| Compound | System | Theory | Vacuum work function [eV] |
|---|---|---|---|
| YPd2Si2 | (100)-oriented film, thickness of about 8 Å, with substitution of the outermost Pd by Au | optB86b-vdW | 4.6 |